Ta8Ru(2-1-13) surface (space group R-3, #148) by r2SCAN+rVV10 → E_vac − EF 4.83 eV
Sr2NiGe3 (space group P6/mmm), (10-11) surface, no spin by r2SCAN meta-GGA → E_vac − EF 2.75 eV
Cr3Si-type Mo3Si(221) surface by r2SCAN meta-GGA → E_vac − EF 4.16 eV
Fe8Ga(301) surface (space group I4/mmm, #139) by r2SCAN meta-GGA → E_vac − EF 4.78 eV
Sc2Co3Al(0001) surface (space group R-3m, #166) by r2SCAN+rVV10 → E_vac − EF 3.41 eV
tetragonal Mo2B(310) surface (space group I4/mcm, #140) by r2SCAN meta-GGA → E_vac − EF 4.45 eV
Ti3Sn(111) surface (space group Pm-3m, #221) by r2SCAN+rVV10 → E_vac − EF 4.36 eV
Zr5N2 (space group C2/c), (111) surface by r2SCAN+rVV10 → E_vac − EF 3.42 eV
ZrPd6Bi(113) surface (space group P4/mmm, #123) by r2SCAN+rVV10 → E_vac − EF 4.59 eV
Ca2In(112) surface (space group Pnma, #62) by r2SCAN meta-GGA → E_vac − EF 3.05 eV
C15 ScAl2(331) surface by r2SCAN meta-GGA → E_vac − EF 3.70 eV
BaGe(010) surface (space group Cmcm, #63) by r2SCAN meta-GGA → E_vac − EF 1.63 eV
Li2AuGe(110) surface (space group F-43m, #216) by r2SCAN+rVV10 → E_vac − EF 4.09 eV
Fe3Ni3Pt2(111) surface (space group Pmmm, #47) by r2SCAN meta-GGA → E_vac − EF 4.60 eV
CaCu2Si2(103) surface (space group I4/mmm, #139) by r2SCAN+rVV10 → E_vac − EF 3.99 eV
MgPd5Sb(101) surface (space group P4/mmm, #123) by r2SCAN meta-GGA → E_vac − EF 4.52 eV
LaAu4 (space group I4/mmm), (001) surface by r2SCAN meta-GGA → E_vac − EF 3.77 eV
Pd8Sn2As(001) surface (space group P4/mmm, #123) by DFT-LDA → E_vac − EF 5.48 eV
Mg2RhCu3(02-21) surface (space group R-3m, #166) by r2SCAN meta-GGA → E_vac − EF 4.07 eV
Ca2Cu3Ge5(001) surface (space group Ibam, #72) by r2SCAN meta-GGA → E_vac − EF 3.88 eV
Ti2MoC2(20-1) surface (space group C2/m, #12) by r2SCAN meta-GGA → E_vac − EF 3.96 eV
La5Au2(100) surface (space group C2/c, #15) by r2SCAN meta-GGA → E_vac − EF 2.50 eV
NbZn2Ga(110) surface (space group P4/mmm, #123) by r2SCAN+rVV10 → E_vac − EF 4.20 eV
Hf3Ni5 (space group Cmcm), (110) surface, no spin by r2SCAN meta-GGA → E_vac − EF 4.07 eV
ZrInSn(010) surface (space group Cmcm, #63) by r2SCAN meta-GGA → E_vac − EF 4.01 eV
long-period superstructure epsilon-Cu3Sn(010) surface by r2SCAN meta-GGA → E_vac − EF 4.55 eV
Er3CuGe3(20-1) surface (space group C2/m, #12) by r2SCAN meta-GGA → E_vac − EF 2.89 eV
Cu5Au6(112) surface (space group Immm, #71) by RPBE → E_vac − EF 4.65 eV
FeCoP(001) surface (space group Pnma, #62) by r2SCAN meta-GGA → E_vac − EF 4.48 eV
tetragonal W5Si3(321) surface by r2SCAN+rVV10 → E_vac − EF 4.52 eV
Y6C2N (space group C2/m), (10-1) surface by r2SCAN+D4 → E_vac − EF 3.19 eV
CoB (space group Cmcm), (111) surface, no spin by r2SCAN+rVV10 → E_vac − EF 5.39 eV